Calculated properties

At the transition-state theory on r2SCAN+rVV10 level, a single Cu adatom at an A-type step on Cu(111) with 50% Ag in the edge row, at every other site (remark: this method missed its lab check on barriers; the added element's arrangement is assumed) shows a rate per path of descending the step by a hop (25 °C) of 0.052 s⁻¹, a rate per path of descending the step by a hop (100 °C) of 30 s⁻¹, a rate per path of descending the step by a hop (250 °C) of 42000 s⁻¹ and a rate per path of descending the step by a hop (400 °C) of 2.3e+06 s⁻¹.